Calculated properties

Calculations on an O dangling bond (backed by three Hf) with added H near the interface of amorphous HfO2 on monolayer WS2 (1.5 Å into the amorphous HfO2 from interface 2) with HSE06+D3(BJ) (remark: one site in one model; the defect moves or rebonds away from this site; a lower structure may be missing; not checked against measurements) yield a ΔEb (positive if bound) vs. a free H atom, EF = Ev of monolayer WS2 of 4.62 eV. Calculations on a V_O–H pair near the amorphous SiO2/β-Ga2O3(-201) heterointerface (interface 1, 1.0 Å deep in β-Ga2O3) with HISS (remark: one site in one model; the passivant doesn't stay bonded at the defect; its depth differs with its charge; not checked against measurements) yield a binding energy of H relative to a free H atom (positive if bound), charge state +2 before and after binding of 0.88 eV. Calculations on a near-interface Si dangling bond (three N neighbours) with an extra H, Si3N4 on polar-face GaN (5.1 Å into amorphous Si3N4 from interface 2 (N face, (000-1), of GaN)) with HISS (remark: one site in one model; a lower structure may be missing; a form with H as a separate proton is probably lower; not checked against measurements) yield a binding energy of H relative to a free H atom (positive if bound), charge state 0 before and after binding of 4.10 eV and a binding energy relative to an isolated H atom (positive if bound) with the Fermi level at the valence band maximum of GaN of 2.17 eV. Calculations on a Si vacancy with added H near the interface of HfO2 on Si(001) (3.1 Å deep in Si, interface 1, top HfO2/Si(001) interface) with HISS (remark: one site in one model; includes a wider rearrangement of the stack; its rebonding leaves an atom further out short of a bond; the passivant doesn't stay bonded at the defect; its depth differs with its charge; not checked against measurements) yield a BE relative to gas-phase atomic H (EF − EV = 0 in Si, positive = favorable binding) of 3.63 eV and a hydrogen binding energy referenced to the free atom for a Fermi level in the middle of the silicon band gap (positive when bound) of 2.92 eV. With r²SCAN, we obtain for an N dangling bond (backed by two Si and one Ga) with added H near the interface of Si3N4 on the polar faces of Al0.25Ga0.75N (1.4 Å into the amorphous Si3N4 from interface 1, the metal face, (0001), of Al0.25Ga0.75N against Si3N4) (remark: one site in one model; a lower structure may be missing; not checked against measurements) a H binding energy relative to the gas-phase atom (positive when bound, EF midway between the VBM and CBM of Al0.25Ga0.75N) of 3.58 eV and an energy gain on capture of a neutral H atom from vacuum (Fermi level at the Al0.25Ga0.75N conduction-band minimum, positive if exothermic) of 2.13 eV. With r²SCAN, we obtain for a near-interface V_O–H complex for SiO2 on Si0.75Ge0.25(001) pseudomorphically strained to Si (0.4 Å from interface 1 on the amorphous SiO2 side) (remark: one site in one model; its depth differs with its charge; not checked against measurements) a binding energy of H relative to a free H atom (positive if bound), charge state 0 before and after binding of 1.60 eV, a H binding energy relative to the gas-phase atom (positive when bound, EF midway between the VBM and CBM of Si0.75Ge0.25) of 1.60 eV and an energy gain on capture of a neutral H atom from vacuum (Fermi level at the Si0.75Ge0.25 conduction-band minimum, positive if exothermic) of 1.60 eV. With HISS, we obtain for missing In atom with H added, near the boundary of amorphous HfO2 on amorphous In2O3 (3.0 Å from interface 1 on the amorphous In2O3 side) (remark: one site in one model; includes a wider rearrangement of the stack; its depth differs with its charge; not checked against measurements) a binding energy of H relative to a free H atom (positive if bound), charge state +1 before and after binding of 4.05 eV. With HSE06, we obtain for an O vacancy with added H near the interface of HfO2/SiO2 on Si(001) (model 2) (1.0 Å into the amorphous SiO2 from interface 1, the upper (001) face of Si against SiO2) (remark: one site in one model; not checked against measurements) a binding energy of H relative to a free H atom (positive if bound), charge state +1 before and after binding of 4.45 eV, a binding energy of H relative to a free H atom (positive if bound), charge state 0 before and after binding of 2.15 eV, a BE relative to gas-phase atomic H (EF − EV = 0 in Si, positive = favorable binding) of 2.59 eV, a hydrogen binding energy referenced to the free atom for a Fermi level in the middle of the silicon band gap (positive when bound) of 2.15 eV and a dissociation energy to release a free H atom with the Fermi level at the CBM of Si (positive if bound) of 2.15 eV. Calculations on an O vacancy with added H near the interface of SiO2 on the polar faces of GaN (1.2 Å into amorphous SiO2 from interface 1 (Ga face, (0001), of GaN)) with HSE06 (remark: one site in one model; the passivant doesn't stay bonded at the defect; includes a wider rearrangement of the stack; not checked against measurements) yield a binding energy relative to an isolated H atom (positive if bound) with the Fermi level at the valence band maximum of GaN of 4.12 eV and a H binding energy relative to the gas-phase atom (positive when bound, EF midway between the VBM and CBM of GaN) of 2.52 eV. Calculations on H-decorated P_Si near the (001) Si–SiO2 interface (z = 2.7 Å into Si, with z = 0 at interface 1) with HISS (remark: one site in one model; includes a wider rearrangement of the stack; its depth differs with its charge; not checked against measurements) yield a binding energy of H relative to a free H atom (positive if bound), charge state +1 before and after binding of 0.95 eV. Calculations on missing O atom with H added, near the boundary of amorphous HfO2 on amorphous Al2O3 (5.0 Å from interface 1 on the amorphous Al2O3 side) with r²SCAN (remark: one site in one model; the defect moves or rebonds away from this site; an unsure charge correction; a lower structure may be missing; the passivant doesn't stay bonded at the defect; not checked against measurements) yield a binding energy of H relative to a free H atom (positive if bound), charge state +2 before and after binding of -0.58 eV. Calculations on C_O-H complex near the a-HfO2/a-In3GaZn2O8 interface (2.5 Å from interface 1 on the amorphous In3GaZn2O8 side) with r²SCAN (remark: one site in one model; includes a wider rearrangement of the stack; its depth differs with its charge; not checked against measurements) yield a binding energy of H relative to a free H atom (positive if bound), charge state +2 before and after binding of 2.05 eV. With HSE06, we obtain for an O vacancy near the Si4O5N2-on-Si(001) interface after H addition to the defect (1.5 Å from interface 1 on the amorphous Si4O5N2 side) (remark: one site in one model; the passivant doesn't stay bonded at the defect; not checked against measurements) a BE relative to gas-phase atomic H (EF − EV = 0 in Si, positive = favorable binding) of 2.53 eV, a hydrogen binding energy referenced to the free atom for a Fermi level in the middle of the silicon band gap (positive when bound) of 1.97 eV and a dissociation energy to release a free H atom with the Fermi level at the CBM of Si (positive if bound) of 2.21 eV. Calculations on an S vacancy plus H close to the interface between amorphous Al2O3 and a MoS2 monolayer (d = 1.5 Å from interface 1 into ML MoS2) with r2SCAN+rVV10 (remark: one site in one model; the passivant doesn't stay bonded at the defect; its depth differs with its charge; not checked against measurements) yield a ΔEb (positive if bound) vs. a free H atom, EF = Ev of monolayer MoS2 of 3.34 eV. Calculations on the H-decorated •Ge≡Ge_3 center in the near-interface region of a SiO2/Ge(001) stack (z = 1.0 Å into Ge, with z = 0 at interface 2) with r²SCAN (remark: one site in one model; a lower structure may be missing; not checked against measurements) yield a binding energy of H relative to a free H atom (positive if bound), charge state 0 before and after binding of 3.11 eV, a BE relative to gas-phase atomic H (EF − EV = 0 in Ge, positive = favorable binding) of 2.85 eV, a hydrogen binding energy referenced to the free atom for a Fermi level in the middle of the germanium band gap (positive when bound) of 2.72 eV and a dissociation energy to release a free H atom with the Fermi level at the CBM of Ge (positive if bound) of 2.58 eV. With HISS, we obtain for N_O-H complex near the a-Al2O3/a-InGaZnO4 interface (0.2 Å from interface 1 on the amorphous InGaZnO4 side) (remark: one site in one model; includes a wider rearrangement of the stack; not checked against measurements) a binding energy of H relative to a free H atom (positive if bound), charge state +2 before and after binding of 2.89 eV. With HISS, we obtain for W_Zn-H complex near the a-Al2O3/a-InGaZn4O7 interface (2.7 Å from interface 1 on the amorphous InGaZn4O7 side) (remark: one site in one model; includes a wider rearrangement of the stack; an unsure charge correction; not checked against measurements) an E_bind of H (isolated-atom reference, positive = stable against loss of the atom), EF at the amorphous InGaZn4O7 VBM of 5.71 eV, a binding energy of H relative to a free H atom (positive if bound), Fermi level at midgap of amorphous InGaZn4O7 of 4.01 eV and an energy required to remove the H atom to a free atom, with the Fermi level at the CBM of amorphous InGaZn4O7 of 2.31 eV. With HISS, we obtain for an O vacancy with added H near the interface of monoclinic HfO2(001) on amorphous SiO2 (0.5 Å into the monoclinic HfO2 from interface 2) (remark: one site in one model; includes a wider rearrangement of the stack; the passivant doesn't stay bonded at the defect; its depth differs with its charge; not checked against measurements) a binding energy of H relative to a free H atom (positive if bound), charge state +2 before and after binding of 2.29 eV and a binding energy (positive if bound) relative to a free H atom (Fermi level at the VBM of monoclinic HfO2) of 6.02 eV. Calculations on missing O atom with H added, near the boundary of amorphous HfO2 on amorphous InGaZnO4 (6.3 Å from interface 1 on the amorphous InGaZnO4 side) with HISS (remark: one site in one model; includes a wider rearrangement of the stack; the passivant doesn't stay bonded at the defect; its depth differs with its charge; not checked against measurements) yield an energy required to remove the H atom to a free atom, with the Fermi level at the CBM of amorphous InGaZnO4 of 2.68 eV. Calculations on the H-decorated N dangling bond at an Si–N–Si site close to the Si3N4-on-Si(001) interface (3.1 Å from interface 1 on the amorphous Si3N4 side) with HISS (remark: one site in one model; a lower structure may be missing; not checked against measurements) yield a binding energy of H relative to a free H atom (positive if bound), charge state 0 before and after binding of 4.87 eV, a BE relative to gas-phase atomic H (EF − EV = 0 in Si, positive = favorable binding) of 4.68 eV, a hydrogen binding energy referenced to the free atom for a Fermi level in the middle of the silicon band gap (positive when bound) of 3.98 eV and a dissociation energy to release a free H atom with the Fermi level at the CBM of Si (positive if bound) of 3.27 eV. With HISS, we obtain for N on Si's site with added H near the interface of pseudomorphic Si0.75Ge0.25 on Si(001) (z = 0.3 Å into Si, with z = 0 at interface 1) (remark: one site in one model; not checked against measurements) a binding energy of H relative to a free H atom (positive if bound), charge state 0 before and after binding of 3.02 eV, a binding energy relative to an isolated H atom (positive if bound) with the Fermi level at the valence band maximum of Si0.75Ge0.25 of 2.87 eV, a H binding energy relative to the gas-phase atom (positive when bound, EF midway between the VBM and CBM of Si0.75Ge0.25) of 3.02 eV and an energy gain on capture of a neutral H atom from vacuum (Fermi level at the Si0.75Ge0.25 conduction-band minimum, positive if exothermic) of 2.76 eV. Calculations on missing O atom with H added, near the boundary of amorphous Hf0.5Zr0.5O2 on amorphous SiO2 (0.3 Å from interface 1 on the amorphous Hf0.5Zr0.5O2 side) with HISS (remark: one site in one model; a lower structure may be missing; the passivant doesn't stay bonded at the defect; includes a wider rearrangement of the stack; not checked against measurements) yield a binding energy of H relative to a free H atom (positive if bound), charge state +2 before and after binding of 0.29 eV, an E_bind of H (isolated-atom reference, positive = stable against loss of the atom), EF at the amorphous Hf0.5Zr0.5O2 VBM of 5.81 eV and a binding energy of H relative to a free H atom (positive if bound), Fermi level at midgap of amorphous Hf0.5Zr0.5O2 of 2.76 eV.